## AlN (aluminum nitride), silicon-titanium pair (Si_Al–Ti_Al), charge -1, spin 3/2, about C1 symmetry, nucleus: Al with 4 N at 1.84 to 1.95 Å, 2.9 Å from the atom with the most spin
PBEsol on HSE06 geometries results
e²qQ/h of ²⁷Al: -5.98 MHz
net spin within the atom's Voronoi cell: 0.102 electrons

## alpha-alumina, vanadium on the aluminum site, charge 0, spin 1, about C3 symmetry, nucleus: Al with 6 O at 1.85 to 1.97 Å, 3.52 Å from the atom with the most spin, mean of 6 alike
DD-PBE0 on HSE06 geometries results
e²qQ/h of ²⁷Al: 2.29 MHz
net spin within the atom's Voronoi cell: 0.002 electrons